Crystal  Space group  Case  Theory  Remark  Result
Si  -  complex formed by substitutional Zn and substitutional Se, charge 0, atom: Se with 3 Si at 2.45 Å and 1 Zn at 2.63 Å, part of the defect  HSE06 ΔSCF on r²SCAN geometries  such values missed their lab check, which had only other elements; one k-point can split like atoms by about 0.3 eV; less sure, as charge may have moved towards the hole  Se 3d binding energy minus that of selenium substituting for silicon in charge state 0 0.48 eV
2H-Se2W  P63/mmc, #194  complex formed by H in an interstitial position and a N substitutional on Se, 2H polytype, at the measured lattice, charge 0, atom: Se with 3 W at 2.52 to 2.54 Å, 3.2 Å from the defect  r²SCAN ΔSCF  such values missed their lab check, which had only other elements  Se 3d core-level shift relative to the perfect crystal -0.04 eV; Se 3d initial-state CLS vs. defect-free bulk -0.04 eV; final-state contribution to the Se 3d core-level shift relative to the perfect crystal 0.00 eV
cubic diamond (C)  -  substitutional Se, charge 0, atom: Se with 7 C at 1.83 to 2.38 Å, part of the defect  PBEsol ΔSCF on r²SCAN geometries  such values missed their lab check, which had only other elements  Se 3d binding energy minus that of selenium substituting for carbon in charge state +2 -4.68 eV
bixbyite In2O3  Ia-3  Se on O's site, charge +2, atom: Se with 1 O at 1.84 Å and 3 In at 2.45 to 2.69 Å, part of the defect  PBEsol ΔSCF on r²SCAN geometries  such values missed their lab check, which had only other elements  Se 3d binding energy minus that of selenium substituting for oxygen in charge state 0 2.27 eV
amorphous HfO2 on monolayer WSe2  -  Se atom (bonded to 3 W at 2.50 to 2.55 Å; 3.1 Å from the defect's centre; 1.7 Å into the monolayer WSe2 from the interface) at a Se vacancy (charge -1; spin moment 1 μB; 1.6 Å into the monolayer WSe2 from the interface) in a stack  HSE06 ΔSCF on HSE06+D3(BJ) geometries  atoms' shifts narrowly missed their lab check; one small model of the interface; the mean of any spin-split line  Se 3d CLS vs. the same atom with the defect absent -0.32 eV
h-BN on monolayer WSe2  -  Se atom (bonded to 3 W at 2.52 Å; 1.6 Å into the monolayer WSe2 from the interface) in a stack  r²SCAN ΔSCF on HSE06+D3(BJ) geometries  atoms' shifts narrowly missed their lab check; one small model of the interface  core-level Se 3d binding-energy shift (relative to the mean line inside the monolayer WSe2) 0.00 eV